Computed values

CMo$_2$ in P$\bar{3}$m1, +1.5% biaxial strain in the (10-10) plane, other dimensions held
functional: r²SCAN+rVV10
density of electronic states g(E) within roughly 0.2 eV on either side of the Fermi level: 0.489 states/eV per atom
average band velocity magnitude at E$_F$: 6.277 10⁵ m/s
E(ε) − E(0): 11.77 meV per atom
average in-plane stress (tensile positive): 9.742 GPa

Nb3VSi2C2 in P3m1, on the lattice of Nb3VGa2C2
functional: MS-B86bl
density of electronic states g(E) within roughly 0.2 eV on either side of the Fermi level: 0.561 states/eV per atom